Formula, Case, Method, Remark, Result
"a Si dangling bond (backed by one Ge, one O and one Si) near the interface of HfO2/SiO2 on Si0.5Ge0.5(001) strained to Si", "0.7 Å into the Si0.5Ge0.5 from interface 1, the upper (001) face of Si0.5Ge0.5 against SiO2, total charge 0, reaction: Si• + HF → Si-F + H", r2SCAN+rVV10 + transition-state theory with a kT/h prefactor, "one path at one site in one model; the released atom ends up bonded, not free; not checked against measurements", "order of magnitude, log10(k/s⁻¹), of the forward rate with zero-point vibrational energy correction at 125 °C 1.9; order of magnitude, log10(k/s⁻¹), of the forward rate with zero-point vibrational energy correction at 400 °C 6.7; zero-point-corrected log10 of the reverse reaction rate in s⁻¹ at 125 °C -8.6; zero-point-corrected log10 of the reverse reaction rate in s⁻¹ at 400 °C 0.4"
gas-phase reaction SiCl(CH3)3 + SiH3OSiOSiH3 → Si(CH3)3(SiCl(OSiH3)2), "second reactant: a molecular model of a twofold Si, which is a silylene; surface modeled: silica", transition-state theory with Eckart tunneling on PW6B95-D3(BJ)//ωB97X-D3(BJ), not checked against measurements, log10(k∞/cm³ molecule⁻¹ s⁻¹) at 100 °C -23.6; log10(k∞/cm³ molecule⁻¹ s⁻¹) at 200 °C -21.9; log10(k∞/cm³ molecule⁻¹ s⁻¹) at 300 °C -20.8; log10(k∞/cm³ molecule⁻¹ s⁻¹) at 400 °C -20.0